DFT results

Within transition-state theory with Eckart tunneling on PBE0-D3(BJ)//ωB97X-D3(BJ), the gas-phase abstraction Ru(EtCp)(dmpd) + CH3 → Ru(CH3C(CH2)CHC(CH2)CH2)(EtCp) + CH4 (dmpd: 2,4-dimethylpentadienyl) (remark: not checked against measurements) is found to have a log10 of the rate constant in cm³ molecule⁻¹ s⁻¹ (100 °C, high-pressure limit) of -16.3, a log10 of the rate constant in cm³ molecule⁻¹ s⁻¹ (200 °C, high-pressure limit) of -15.8, a log10 of the rate constant in cm³ molecule⁻¹ s⁻¹ (300 °C, high-pressure limit) of -15.4 and a log10 of the rate constant in cm³ molecule⁻¹ s⁻¹ (400 °C, high-pressure limit) of -15.0. Within transition-state theory with Eckart tunneling on r²SCAN-D4//ωB97X-D3(BJ), the gas-phase ligand exchange Ta((CH3)3CN)(N(CH3)2)3 + AlH3 → TaH((CH3)3CN)(N(CH3)2)2 + AlH2(N(CH3)2) (remark: not checked against measurements; in ωB97M-V at 300 °C it's limited by collisions, so only an upper bound; overstated, as the saddle lies below the reactants; the pair may be trapped as a complex) is found to have a log10 of the rate constant in cm³ molecule⁻¹ s⁻¹ (100 °C, high-pressure limit) of -9.4, a log10 of the rate constant in cm³ molecule⁻¹ s⁻¹ (200 °C, high-pressure limit) of -9.3, a log10 of the rate constant in cm³ molecule⁻¹ s⁻¹ (300 °C, high-pressure limit) of -9.3 and a log10 of the rate constant in cm³ molecule⁻¹ s⁻¹ (400 °C, high-pressure limit) of -9.3. the gas-phase protolysis SiH3N(CH3)2 + HCOOH → SiH2(N(CH3)2)(OCHO) + H2 was studied in transition-state theory with Eckart tunneling on CCSD(T)//ωB97X-D3(BJ) (remark: the same calculation in ωB97M-V missed its lab check on rates), where its log10 of the rate constant in cm³ molecule⁻¹ s⁻¹ (100 °C, high-pressure limit) equals -28.2, its log10 of the rate constant in cm³ molecule⁻¹ s⁻¹ (200 °C, high-pressure limit) equals -25.5, its log10 of the rate constant in cm³ molecule⁻¹ s⁻¹ (300 °C, high-pressure limit) equals -23.7 and its log10 of the rate constant in cm³ molecule⁻¹ s⁻¹ (400 °C, high-pressure limit) equals -22.4. Within transition-state theory with Eckart tunneling on r²SCAN-D4//ωB97X-D3(BJ), the gas-phase protolysis RhCl(PF3)2 + N2H4 → Rh(NH2NH)(PF3)2 + HCl (remark: the same calculation in ωB97M-V missed its lab check on rates; overstated, as the saddle lies below the reactants; the pair may be trapped as a complex) is found to have a log10 of the rate constant in cm³ molecule⁻¹ s⁻¹ (100 °C, high-pressure limit) of -9.4, a log10 of the rate constant in cm³ molecule⁻¹ s⁻¹ (200 °C, high-pressure limit) of -9.6, a log10 of the rate constant in cm³ molecule⁻¹ s⁻¹ (300 °C, high-pressure limit) of -10.4 and a log10 of the rate constant in cm³ molecule⁻¹ s⁻¹ (400 °C, high-pressure limit) of -11.1. Within transition-state theory with Eckart tunneling on ωB97M-V//ωB97X-D3(BJ), the protolytic elimination of HCl from SiHCl3 + H2O2 to form SiHCl2OOH in the gas phase (remark: this method missed its lab check on rates) is found to have a log10 of the rate constant in cm³ molecule⁻¹ s⁻¹ (100 °C, high-pressure limit) of -25.9, a log10 of the rate constant in cm³ molecule⁻¹ s⁻¹ (200 °C, high-pressure limit) of -23.5, a log10 of the rate constant in cm³ molecule⁻¹ s⁻¹ (300 °C, high-pressure limit) of -21.8 and a log10 of the rate constant in cm³ molecule⁻¹ s⁻¹ (400 °C, high-pressure limit) of -20.6. the protolytic elimination of HCl from GeCl4 + HI to form GeCl3I in the gas phase was studied in transition-state theory with Eckart tunneling on PBE0-D3(BJ)//ωB97X-D3(BJ) (remark: the same calculation in ωB97M-V missed its lab check on rates), where its log10 of the rate constant in cm³ molecule⁻¹ s⁻¹ (100 °C, high-pressure limit) equals -29.7, its log10 of the rate constant in cm³ molecule⁻¹ s⁻¹ (200 °C, high-pressure limit) equals -26.1, its log10 of the rate constant in cm³ molecule⁻¹ s⁻¹ (300 °C, high-pressure limit) equals -23.7 and its log10 of the rate constant in cm³ molecule⁻¹ s⁻¹ (400 °C, high-pressure limit) equals -22.0. Within transition-state theory with Eckart tunneling on ωB97M-V//ωB97X-D3(BJ), the gas-phase reaction Mo(MeCp)(CO)2(NO) + Si(NH2)4 → Mo(NH2)(CO)2(NO) + Si(NH2)3(cyclo[C(CH3)CHCHCHCH]) (second reactant: a molecular model of an amino group; surface modeled: silicon nitride) (remark: not checked against measurements; in ωB97M-V at 300 °C it's limited by the products' separation, so only an upper bound; another of the model's groups binds in the highest saddle, which may lie too low) is found to have a log10 of the rate constant in cm³ molecule⁻¹ s⁻¹ (100 °C, high-pressure limit) of -45.8, a log10 of the rate constant in cm³ molecule⁻¹ s⁻¹ (200 °C, high-pressure limit) of -37.6, a log10 of the rate constant in cm³ molecule⁻¹ s⁻¹ (300 °C, high-pressure limit) of -32.4 and a log10 of the rate constant in cm³ molecule⁻¹ s⁻¹ (400 °C, high-pressure limit) of -29.9. Within transition-state theory with Eckart tunneling on r²SCAN-D4//ωB97X-D3(BJ), the gas-phase ligand exchange Ir(EtCp)(cod) + Al(CH3)3 → Ir(CH3)(cod) + Al(EtCp)(CH3)2 (cod: 1,5-cyclooctadiene) (remark: not checked against measurements) is found to have a log10 of the rate constant in cm³ molecule⁻¹ s⁻¹ (100 °C, high-pressure limit) of -31.0, a log10 of the rate constant in cm³ molecule⁻¹ s⁻¹ (200 °C, high-pressure limit) of -26.3, a log10 of the rate constant in cm³ molecule⁻¹ s⁻¹ (300 °C, high-pressure limit) of -24.2 and a log10 of the rate constant in cm³ molecule⁻¹ s⁻¹ (400 °C, high-pressure limit) of -22.9. Within transition-state theory with Eckart tunneling on PBE0-D3(BJ)//ωB97X-D3(BJ), the gas-phase silylation Ru(EtCp)(dmpd) + SiH4 → Ru(EtCp)(SiH3) + Hdmpd (Hdmpd: 2,4-dimethyl-1,3-pentadiene, dmpd: 2,4-dimethylpentadienyl) (remark: not checked against measurements; in ωB97M-V at 300 °C it's limited by the products' separation, so only an upper bound) is found to have a log10 of the rate constant in cm³ molecule⁻¹ s⁻¹ (100 °C, high-pressure limit) of -34.4, a log10 of the rate constant in cm³ molecule⁻¹ s⁻¹ (200 °C, high-pressure limit) of -28.2, a log10 of the rate constant in cm³ molecule⁻¹ s⁻¹ (300 °C, high-pressure limit) of -24.1 and a log10 of the rate constant in cm³ molecule⁻¹ s⁻¹ (400 °C, high-pressure limit) of -21.3. Within transition-state theory with Eckart tunneling on CCSD(T)//ωB97X-D3(BJ), the gas-phase ligand exchange MoF6 + BH3 → MoHF5 + BH2F (remark: not checked against measurements; its basis overbinds saddles with such heavy atoms, so the barrier is probably too low) is found to have a log10 of the rate constant in cm³ molecule⁻¹ s⁻¹ (100 °C, high-pressure limit) of -16.3, a log10 of the rate constant in cm³ molecule⁻¹ s⁻¹ (200 °C, high-pressure limit) of -15.4, a log10 of the rate constant in cm³ molecule⁻¹ s⁻¹ (300 °C, high-pressure limit) of -14.8 and a log10 of the rate constant in cm³ molecule⁻¹ s⁻¹ (400 °C, high-pressure limit) of -14.4. Within transition-state theory with Eckart tunneling on CCSD(T)//ωB97X-D3(BJ), the gas-phase formation of AlH(CH3)Cl and BCl2CH3 from AlH(CH3)2 and BCl3 via ligand exchange (remark: not checked against measurements; overstated, as the saddle lies below the reactants) is found to have a log10 of the rate constant in cm³ molecule⁻¹ s⁻¹ (100 °C, high-pressure limit) of -16.6, a log10 of the rate constant in cm³ molecule⁻¹ s⁻¹ (200 °C, high-pressure limit) of -16.2, a log10 of the rate constant in cm³ molecule⁻¹ s⁻¹ (300 °C, high-pressure limit) of -15.9 and a log10 of the rate constant in cm³ molecule⁻¹ s⁻¹ (400 °C, high-pressure limit) of -15.6. the gas-phase oxidative addition NbCp(CO)3 + Si2H6 → Nb(SiH3)2Cp(CO)3 was studied in transition-state theory with Eckart tunneling on r²SCAN-D4//ωB97X-D3(BJ) (remark: the same calculation in ωB97M-V missed its lab check on rates; overstated, as the saddle lies below the reactants; may be far slower at low pressure), where its log10 of the rate constant in cm³ molecule⁻¹ s⁻¹ (100 °C, high-pressure limit) equals -12.6, its log10 of the rate constant in cm³ molecule⁻¹ s⁻¹ (200 °C, high-pressure limit) equals -13.1, its log10 of the rate constant in cm³ molecule⁻¹ s⁻¹ (300 °C, high-pressure limit) equals -13.5 and its log10 of the rate constant in cm³ molecule⁻¹ s⁻¹ (400 °C, high-pressure limit) equals -13.7. Within transition-state theory with Eckart tunneling on PW6B95-D3(BJ)//ωB97X-D3(BJ), the gas-phase protolysis RhCp(CO)2 + CH3OH → Rh(CH3O)(CO)2 + CpH (remark: the same calculation in ωB97M-V missed its lab check on rates) is found to have a log10 of the rate constant in cm³ molecule⁻¹ s⁻¹ (100 °C, high-pressure limit) of -33.2, a log10 of the rate constant in cm³ molecule⁻¹ s⁻¹ (200 °C, high-pressure limit) of -28.0, a log10 of the rate constant in cm³ molecule⁻¹ s⁻¹ (300 °C, high-pressure limit) of -25.1 and a log10 of the rate constant in cm³ molecule⁻¹ s⁻¹ (400 °C, high-pressure limit) of -23.5. the gas-phase reaction Ru(TMM)(CO)2 + CH3OH → RuH(CH3O)(TMM)(CO)2 (tmm: trimethylenemethane) was studied in transition-state theory with Eckart tunneling on ωB97M-V//ωB97X-D3(BJ) (remark: this method missed its lab check on rates; may be far slower at low pressure), where its log10 of the rate constant in cm³ molecule⁻¹ s⁻¹ (100 °C, high-pressure limit) equals -28.4, its log10 of the rate constant in cm³ molecule⁻¹ s⁻¹ (200 °C, high-pressure limit) equals -25.5, its log10 of the rate constant in cm³ molecule⁻¹ s⁻¹ (300 °C, high-pressure limit) equals -23.6 and its log10 of the rate constant in cm³ molecule⁻¹ s⁻¹ (400 °C, high-pressure limit) equals -22.2. Within transition-state theory with Eckart tunneling on r²SCAN-D4//ωB97X-D3(BJ), the gas-phase formation of MoH(O)2Cl and AlH2Cl from MoO2Cl2 and AlH3 via ligand exchange (remark: not checked against measurements; in ωB97M-V at 300 °C it's limited by collisions, so only an upper bound; overstated, as the saddle lies below the reactants) is found to have a log10 of the rate constant in cm³ molecule⁻¹ s⁻¹ (100 °C, high-pressure limit) of -9.4, a log10 of the rate constant in cm³ molecule⁻¹ s⁻¹ (200 °C, high-pressure limit) of -9.4, a log10 of the rate constant in cm³ molecule⁻¹ s⁻¹ (300 °C, high-pressure limit) of -9.5 and a log10 of the rate constant in cm³ molecule⁻¹ s⁻¹ (400 °C, high-pressure limit) of -9.9. Within transition-state theory with Eckart tunneling on PW6B95-D3(BJ)//ωB97X-D3(BJ), the homogeneous gas reaction TiF4 + CH3 → TiF3 + CH3F (abstraction route) (remark: not checked against measurements) is found to have a log10 of the rate constant in cm³ molecule⁻¹ s⁻¹ (100 °C, high-pressure limit) of -25.3, a log10 of the rate constant in cm³ molecule⁻¹ s⁻¹ (200 °C, high-pressure limit) of -22.5, a log10 of the rate constant in cm³ molecule⁻¹ s⁻¹ (300 °C, high-pressure limit) of -20.7 and a log10 of the rate constant in cm³ molecule⁻¹ s⁻¹ (400 °C, high-pressure limit) of -19.4. the homogeneous gas reaction MoCl4 + CH3 → MoCl3 + CH3Cl (abstraction route) was studied in transition-state theory with Eckart tunneling on ωB97M-V//ωB97X-D3(BJ) (remark: not checked against measurements), where its log10 of the rate constant in cm³ molecule⁻¹ s⁻¹ (100 °C, high-pressure limit) equals -18.0, its log10 of the rate constant in cm³ molecule⁻¹ s⁻¹ (200 °C, high-pressure limit) equals -16.8, its log10 of the rate constant in cm³ molecule⁻¹ s⁻¹ (300 °C, high-pressure limit) equals -16.0 and its log10 of the rate constant in cm³ molecule⁻¹ s⁻¹ (400 °C, high-pressure limit) equals -15.5. the gas-phase addition MoO2F2 + H2 → MoH(O)(OH)F2 was studied in transition-state theory with Eckart tunneling on PW6B95-D3(BJ)//ωB97X-D3(BJ) (remark: not checked against measurements; may be far slower at low pressure), where its log10 of the rate constant in cm³ molecule⁻¹ s⁻¹ (100 °C, high-pressure limit) equals -33.6, its log10 of the rate constant in cm³ molecule⁻¹ s⁻¹ (200 °C, high-pressure limit) equals -29.2, its log10 of the rate constant in cm³ molecule⁻¹ s⁻¹ (300 °C, high-pressure limit) equals -26.3 and its log10 of the rate constant in cm³ molecule⁻¹ s⁻¹ (400 °C, high-pressure limit) equals -24.1. the gas-phase reaction HN(CH3)2 + Si(NH2)4 → NH3 + Si(NH2)3(N(CH3)2) (second reactant: a molecular model of an amino group; surface modeled: silicon nitride) was studied in transition-state theory with Eckart tunneling on r²SCAN-D4//ωB97X-D3(BJ) (remark: not checked against measurements; part of the path wasn't followed, so the barrier may be higher), where its log10 of the rate constant in cm³ molecule⁻¹ s⁻¹ (100 °C, high-pressure limit) equals -27.8, its log10 of the rate constant in cm³ molecule⁻¹ s⁻¹ (200 °C, high-pressure limit) equals -25.2, its log10 of the rate constant in cm³ molecule⁻¹ s⁻¹ (300 °C, high-pressure limit) equals -23.4 and its log10 of the rate constant in cm³ molecule⁻¹ s⁻¹ (400 °C, high-pressure limit) equals -22.1. Within transition-state theory with Eckart tunneling on ωB97M-V//ωB97X-D3(BJ), the protolytic elimination of C2H6 from Al(C2H5)3 + N2H4 to form Al(NH2NH)(C2H5)2 in the gas phase (remark: this method missed its lab check on rates) is found to have a log10 of the rate constant in cm³ molecule⁻¹ s⁻¹ (100 °C, high-pressure limit) of -16.6, a log10 of the rate constant in cm³ molecule⁻¹ s⁻¹ (200 °C, high-pressure limit) of -16.2, a log10 of the rate constant in cm³ molecule⁻¹ s⁻¹ (300 °C, high-pressure limit) of -15.9 and a log10 of the rate constant in cm³ molecule⁻¹ s⁻¹ (400 °C, high-pressure limit) of -15.6. Within transition-state theory with Eckart tunneling on ωB97M-V//ωB97X-D3(BJ), the gas-phase reaction WCl5 + HOSiH2OSiH2OH → W(OSiH2OSiH2OH)Cl4 + HCl (second reactant: a molecular model of a pair of neighbouring silanols; surface modeled: silica) (remark: not checked against measurements; a proton relay through the neighboring OH wasn't searched, and can be far lower; overstated, as the saddle lies below the reactants; strong spin-orbit coupling is left out) is found to have a log10 of the rate constant in cm³ molecule⁻¹ s⁻¹ (100 °C, high-pressure limit) of -13.8, a log10 of the rate constant in cm³ molecule⁻¹ s⁻¹ (200 °C, high-pressure limit) of -14.2, a log10 of the rate constant in cm³ molecule⁻¹ s⁻¹ (300 °C, high-pressure limit) of -14.5 and a log10 of the rate constant in cm³ molecule⁻¹ s⁻¹ (400 °C, high-pressure limit) of -14.7. the gas-phase reaction of PtCl2(CO) with Si2H6 giving the oxidative-addition product Pt(SiH3)2Cl2(CO) was studied in transition-state theory with Eckart tunneling on PBE0-D3(BJ)//ωB97X-D3(BJ) (remark: the same calculation in ωB97M-V missed its lab check on rates; in ωB97M-V at 300 °C it's limited by collisions, so only an upper bound; overstated, as the saddle lies below the reactants; may be far slower at low pressure), where its log10 of the rate constant in cm³ molecule⁻¹ s⁻¹ (100 °C, high-pressure limit) equals -9.5, its log10 of the rate constant in cm³ molecule⁻¹ s⁻¹ (200 °C, high-pressure limit) equals -9.5, its log10 of the rate constant in cm³ molecule⁻¹ s⁻¹ (300 °C, high-pressure limit) equals -9.4 and its log10 of the rate constant in cm³ molecule⁻¹ s⁻¹ (400 °C, high-pressure limit) equals -9.5. the gas-phase formation of TaClI4 and SiH2ClI from TaI5 and SiH2Cl2 via ligand exchange was studied in transition-state theory with Eckart tunneling on PW6B95-D3(BJ)//ωB97X-D3(BJ) (remark: not checked against measurements), where its log10 of the rate constant in cm³ molecule⁻¹ s⁻¹ (100 °C, high-pressure limit) equals -23.3, its log10 of the rate constant in cm³ molecule⁻¹ s⁻¹ (200 °C, high-pressure limit) equals -21.6, its log10 of the rate constant in cm³ molecule⁻¹ s⁻¹ (300 °C, high-pressure limit) equals -20.5 and its log10 of the rate constant in cm³ molecule⁻¹ s⁻¹ (400 °C, high-pressure limit) equals -19.7. the gas-phase silylation reaction WCl5 + SiH4 → W(SiH3)Cl4 + HCl was studied in transition-state theory with Eckart tunneling on CCSD(T)//ωB97X-D3(BJ) (remark: not checked against measurements; strong spin-orbit coupling is left out; its basis overbinds saddles with such heavy atoms, so the barrier is probably too low), where its log10 of the rate constant in cm³ molecule⁻¹ s⁻¹ (100 °C, high-pressure limit) equals -28.8, its log10 of the rate constant in cm³ molecule⁻¹ s⁻¹ (200 °C, high-pressure limit) equals -25.4, its log10 of the rate constant in cm³ molecule⁻¹ s⁻¹ (300 °C, high-pressure limit) equals -23.1 and its log10 of the rate constant in cm³ molecule⁻¹ s⁻¹ (400 °C, high-pressure limit) equals -21.5. the gas-phase reaction MoO2Br2 + Si(OH)(OSiH3)3 → MoO(OSi(OSiH3)3)(OH)Br2 (second reactant: a molecular model of a lone silanol; surface modeled: silica) was studied in transition-state theory with Eckart tunneling on PBE0-D3(BJ)//ωB97X-D3(BJ) (remark: not checked against measurements), where its log10 of the rate constant in cm³ molecule⁻¹ s⁻¹ (100 °C, high-pressure limit) equals -24.8, its log10 of the rate constant in cm³ molecule⁻¹ s⁻¹ (200 °C, high-pressure limit) equals -23.4, its log10 of the rate constant in cm³ molecule⁻¹ s⁻¹ (300 °C, high-pressure limit) equals -22.5 and its log10 of the rate constant in cm³ molecule⁻¹ s⁻¹ (400 °C, high-pressure limit) equals -21.7. the protolytic elimination of HF from SiF4 + HCl to form SiClF3 in the gas phase was studied in transition-state theory with Eckart tunneling on PBE0-D3(BJ)//ωB97X-D3(BJ) (remark: the same calculation in ωB97M-V missed its lab check on rates), where its log10 of the rate constant in cm³ molecule⁻¹ s⁻¹ (100 °C, high-pressure limit) equals -33.1, its log10 of the rate constant in cm³ molecule⁻¹ s⁻¹ (200 °C, high-pressure limit) equals -28.8, its log10 of the rate constant in cm³ molecule⁻¹ s⁻¹ (300 °C, high-pressure limit) equals -25.9 and its log10 of the rate constant in cm³ molecule⁻¹ s⁻¹ (400 °C, high-pressure limit) equals -23.8. Within transition-state theory with Eckart tunneling on ωB97M-V//ωB97X-D3(BJ), the gas-phase protolysis Ir(EtCp)(chd) + CH3OH → Ir(CH3O)(chd) + EtCpH (EtCpH: 1-ethylcyclopentadiene, chd: 1,3-cyclohexadiene) (remark: this method missed its lab check on rates; part of the path wasn't followed, so the barrier may be higher) is found to have a log10 of the rate constant in cm³ molecule⁻¹ s⁻¹ (100 °C, high-pressure limit) of -35.8, a log10 of the rate constant in cm³ molecule⁻¹ s⁻¹ (200 °C, high-pressure limit) of -31.3, a log10 of the rate constant in cm³ molecule⁻¹ s⁻¹ (300 °C, high-pressure limit) of -28.4 and a log10 of the rate constant in cm³ molecule⁻¹ s⁻¹ (400 °C, high-pressure limit) of -26.3. Within transition-state theory with Eckart tunneling on r²SCAN-D4//ωB97X-D3(BJ), the gas-phase reaction of W(CO)5 with CH3OH giving the oxidative-addition product WH(CH3O)(CO)5 (remark: the same calculation in ωB97M-V missed its lab check on rates; may be far slower at low pressure) is found to have a log10 of the rate constant in cm³ molecule⁻¹ s⁻¹ (100 °C, high-pressure limit) of -22.7, a log10 of the rate constant in cm³ molecule⁻¹ s⁻¹ (200 °C, high-pressure limit) of -20.9, a log10 of the rate constant in cm³ molecule⁻¹ s⁻¹ (300 °C, high-pressure limit) of -19.6 and a log10 of the rate constant in cm³ molecule⁻¹ s⁻¹ (400 °C, high-pressure limit) of -18.7. Within transition-state theory with Eckart tunneling on ωB97M-V//ωB97X-D3(BJ), the gas-phase silylation SiBr4 + Si2H6 → SiH3SiBr3 + SiH3Br (remark: not checked against measurements) is found to have a log10 of the rate constant in cm³ molecule⁻¹ s⁻¹ (100 °C, high-pressure limit) of -50.2, a log10 of the rate constant in cm³ molecule⁻¹ s⁻¹ (200 °C, high-pressure limit) of -42.6, a log10 of the rate constant in cm³ molecule⁻¹ s⁻¹ (300 °C, high-pressure limit) of -37.5 and a log10 of the rate constant in cm³ molecule⁻¹ s⁻¹ (400 °C, high-pressure limit) of -34.0. Within transition-state theory with Eckart tunneling on ωB97M-V//ωB97X-D3(BJ), the gas-phase reaction Si(CH3)3(NHSi(CH3)3) + Si(OH)(OSiH3)3 → Si(OH)(CH3)3 + Si(CH3)3(NHSi(OSiH3)3) (second reactant: a molecular model of a lone silanol; surface modeled: silica) (remark: not checked against measurements) is found to have a log10 of the rate constant in cm³ molecule⁻¹ s⁻¹ (100 °C, high-pressure limit) of -32.7, a log10 of the rate constant in cm³ molecule⁻¹ s⁻¹ (200 °C, high-pressure limit) of -30.0, a log10 of the rate constant in cm³ molecule⁻¹ s⁻¹ (300 °C, high-pressure limit) of -28.1 and a log10 of the rate constant in cm³ molecule⁻¹ s⁻¹ (400 °C, high-pressure limit) of -26.8. Within transition-state theory with Eckart tunneling on r²SCAN-D4//ωB97X-D3(BJ), the gas-phase reaction of Ir(acac)(CO)2 with BH3 to give IrH(CO)2 and BH2OC(CH3)(CHC(CH3)(O)) by ligand exchange (acac: acetylacetonate) (remark: not checked against measurements; overstated, as the saddle lies below the reactants) is found to have a log10 of the rate constant in cm³ molecule⁻¹ s⁻¹ (100 °C, high-pressure limit) of -10.6, a log10 of the rate constant in cm³ molecule⁻¹ s⁻¹ (200 °C, high-pressure limit) of -11.2, a log10 of the rate constant in cm³ molecule⁻¹ s⁻¹ (300 °C, high-pressure limit) of -11.5 and a log10 of the rate constant in cm³ molecule⁻¹ s⁻¹ (400 °C, high-pressure limit) of -11.7. Within transition-state theory with Eckart tunneling on PBE0-D3(BJ)//ωB97X-D3(BJ), the gas-phase silylation reaction Ga(C2H5)3 + SiH4 → Ga(C2H5)2(SiH3) + C2H6 (remark: not checked against measurements) is found to have a log10 of the rate constant in cm³ molecule⁻¹ s⁻¹ (100 °C, high-pressure limit) of -28.2, a log10 of the rate constant in cm³ molecule⁻¹ s⁻¹ (200 °C, high-pressure limit) of -25.1, a log10 of the rate constant in cm³ molecule⁻¹ s⁻¹ (300 °C, high-pressure limit) of -22.9 and a log10 of the rate constant in cm³ molecule⁻¹ s⁻¹ (400 °C, high-pressure limit) of -21.4.